- BCl3 adsorbed on the hydroxylated monoclinic HfO2 (-111) surface (2.3 terminal OH/nm² and 2.3 bridging OH/nm²), coverage 0.76 per nm², intact: r2SCAN+rVV10 (remark: a bond of the surface opens) length of the shortest adsorbate-to-surface Cl-Hf bond 2.62 Å, length of the shortest adsorbate-to-surface B-O bond 1.38 Å, shortest O-H···Cl hydrogen bond length, from surface H to acceptor Cl 2.59 Å, largest change in B-Cl bond length on adsorption 0.305 Å